Computed values

Within LAK, cubic YGa$_3$ (Pm-3m) (-3% (001) biaxial strain) is found to have a theoretical bandgap energy of 0.00 eV.
NbW3S4Te4 (Pm) was studied in SOGGA, where its density of states N(E) averaged over approximately E$_F$ ± 0.4 eV equals 0.308 states/eV per atom.
tetragonal TiV$_2$Cu (P4mm) (using the TiNb$_2$Cu cell parameters) was studied in MS-B86bl, where its density of states N(E) averaged over approximately E$_F$ ± 0.2 eV equals 1.389 states/eV per atom and its Fermi-surface average of v$_F$ equals 2.081 10⁵ m/s.
Within PBEsol+DMFT, trigonal manganese selenide (MnSe) (P-3m1) (+2% (0001) biaxial strain) is found to have a largest screened d-shell local moment in the paramagnetic phase of 4.775 Bohr magnetons and a maximum instantaneous local moment of a d shell of 4.798 Bohr magnetons.